DFT results

a free-standing (110) film of 6 cation layers cut from tetragonal (P42/nmc) ZrO2, indexed on a 3.6 × 3.6 × 5.2 Å cell, with 2 NH3 taken up on each face per 26 Å² cell
functional: LDA on r2SCAN+rVV10 geometries
remark: not checked against measurements; it may have no barrier to the lower form; sensitive to the arrangement of H; only metastable
magnitude of the difference between its faces' vacuum levels: 0.01 eV

a free-standing (010) film of 6 cation layers cut from monoclinic (P21/c) HfO2, with 2 NH3 taken up on each face per 26 Å² cell
functional: LDA on r2SCAN+rVV10 geometries
remark: not checked against measurements; sensitive to the arrangement of H
magnitude of the difference between its faces' vacuum levels: 0.01 eV

free-standing (001) slab of monoclinic (P21/c) Hf0.5Zr0.5O2 with 6 cation layers, Hf and Zr in alternate planes, with 1 H2O taken up on each face per 27 Å² cell
functional: LDA on r2SCAN+rVV10 geometries
remark: not checked against measurements; sensitive to the arrangement of H
magnitude of the difference between its faces' vacuum levels: 0.09 eV

freestanding anatase-phase (I41/amd) TiO2 nanosheet with (112) faces and 6 cation layers, with 1 HCl taken up on each face per 29 Å² cell
functional: PBEsol on r2SCAN+rVV10 geometries
remark: not checked against measurements; sensitive to the arrangement of H
magnitude of the difference between its faces' vacuum levels: 0.01 eV